SrFBr (P63/mmc, no. 194) by PBEsol -> lattice constant a 4.146 Å, lattice constant c 8.951 Å, density 4.649 g/cm³, mean distance to the nearest neighbour 2.688 Å
SnCuAg (I4/mmm, no. 139), uniaxial strain ε = +1% along [110] by r2SCAN -> lattice constant a 4.199 Å, lattice constant c 12.58 Å, density 8.687 g/cm³, mean distance to the nearest neighbour 2.711 Å, shortest distance from Ag to its first shell of neighbours 2.692 Å, longest distance from Ag to its first shell of neighbours 2.989 Å
TiC (P3m1) by rVV10 -> density of states within about 0.2 eV of the Fermi level 0.510 states/eV per atom
ordered MoS1.5Se0.5, ultrathin sheet, +1% equibiaxial in-plane strain by PBE (remark: doubtful) -> ionization energy 5.94 eV